Crystal	Symmetry	System	Method	Remark	Result
BiC₈Hf₄Sc₆	No. 10	temperature: 900, phases: crystal	r2SCAN	-	volume of the crystal at 900 K from ab initio molecular dynamics 15.84 Å³ per atom
hexagonal Si₂Ta(0001) slab	-	-	r2SCAN	on (0001), next to Ta	kinetic barrier to dissociation of surface-bound H₂ with the r2SCAN meta-GGA 0.14 eV; r2SCAN TS energy for H₂ dissociation relative to the gas-phase molecule and clean surface -0.46 eV
Cd₄HgSe₄Te	No. 82	-	r²SCAN+rVV10	-	net magnetization 0.00 μB/atom
monoclinic double perovskite NbO₆Sr₂Y	-	-	PBEsol	-	shear modulus 75 GPa; Young's modulus (Y) 192 GPa